Simulation summary

When an O atom (neighbours In at 2.04 Å (which has 5 O), In at 2.09 Å (6 O), In at 2.13 Å (5 O); 2.42 Å from the defect) at interstitial H (charge -1; as H on metal; nearest metals In at 1.8 Å, In at 2.0 Å, In at 3.0 Å, In at 3.4 Å and Ga at 3.5 Å) in In-Ga-O in the amorphous phase (In:Ga at. ratio 2:1) is calculated with LAK ΔSCF on r2SCAN geometries (remark: not checked against measurements; a learned potential made the glass; usually not the lowest form at this charge; includes a lasting rearrangement of the glass; without the cell's charged background, about 0.2 eV higher per unit of positive charge), the oxygen 1s core-level binding energy minus its mean value in the film without defects is -0.50 eV.

When N on Si's site near the interface of pseudomorphic Si0.75Ge0.25 on Si(001) (3.1 Å into the Si0.75Ge0.25 from interface 1, at a site bonded to 4 Si, Fermi level at the VBM of Si0.75Ge0.25, against N2 molecules and Si) is calculated with HSE06 (remark: one site in one model; not checked against measurements), the E_f (q = +1) is 1.47 eV, the E_f (q = 0) is 1.57 eV and the E_f (q = -1) is 2.16 eV.

We ran r2SCAN+rVV10 on the reaction Cu* + Cl* + H(Me2amd)(g) → Cu(Me2amd)* + HCl(g) (Me2amd = N,N'-dimethylacetamidinate) at a top Cu atom (originally bonded to 4 Cl) on CuCl₂(001) facet (surface unit cell of 1.67 nm²) (remark: not checked against measurements; a ligand is more a radical than an anion; a lower magnetic state may exist) and found that its reaction energy for uptake of the ligand is 1.28 eV.

We ran rev-vdW-DF2 on (CH₃)₃CNH₂ on O-precovered Ru(0001) (9.8 O/nm²) (1.02 nm² surface supercell) (remark: this method missed its lab check on clean surfaces) and found that its energy of adsorption (negative = exothermic) is -1.68 eV and its change in adsorption energy relative to the clean surface (positive = weaker binding) is -0.25 eV.

We ran transition-state theory with Eckart tunneling on r2SCAN-D4//ωB97X-D3(BJ) on the gas-phase ligand exchange AlH(CH3)2 + Si(CH3)3(N(CH3)2) → Al(N(CH3)2)(CH3)2 + SiH(CH3)3 (remark: not checked against measurements; overstated, as the saddle lies below the reactants) and found that its log10 of the bimolecular rate constant in cm³/(molecule·s) at 100 °C (high-pressure limit) is -14.8, its log10 of the bimolecular rate constant in cm³/(molecule·s) at 200 °C (high-pressure limit) is -15.2, its log10 of the bimolecular rate constant in cm³/(molecule·s) at 300 °C (high-pressure limit) is -15.4 and its log10 of the bimolecular rate constant in cm³/(molecule·s) at 400 °C (high-pressure limit) is -15.5.

We ran PBEsol on HSE06 geometries on Ni on Si's site in 3C-SiC (F-43m) (3C polytype, charge -1, spin 3/2, about Td symmetry, nucleus: Ni with 4 C at 1.98 Å, part of the defect and with the most spin) (remark: not checked against measurements) and found that its CQ(⁶¹Ni) is 0.00 MHz.

We ran r2SCAN+rVV10 on an O atom (in C4H13N2OSn; bonded to H and Sn, and to Zn of the surface; donating an H bond to O) of the adsorbed product of the step O-Sn(NMe2)3* + H2O → O-Sn(NMe2)2(OH)* + HNMe2 (earlier: Sn(NMe2)4 binds at O-H and loses NMe2 as HNMe2) on hydroxylated wurtzite ZnO(0001) (5.6 bridging OH/nm²) (adsorbed at a surface density of 0.92 × 10¹⁴ per cm²) (remark: the slab has an unscreened polarization field; the product may have lower forms) and found that its internuclear distance of the oxygen-hydrogen bond is 0.97 Å, its internuclear distance of the oxygen-tin bond is 2.18 Å, its adsorbate–substrate bond distance d(O–Zn) is 2.02 Å, its H···O distance of the donated hydrogen bond is 2.21 Å and its height h above the top non-H atom of the adsorbate-free slab is 0.7 Å.

We ran HISS on an O vacancy with added H near the interface of Al2O3 on In0.5Ga0.5As(110) (0.3 Å into the amorphous Al2O3 from interface 1, the upper (110) face of In0.5Ga0.5As against Al2O3) (remark: one site in one model; shallow levels aren't counted; the passivant doesn't stay bonded at the defect; includes a wider rearrangement of the stack; its depth differs with its charge) and found that its thermodynamically stable charge state for all Fermi levels in the In₀.₅Ga₀.₅As gap is 1 e.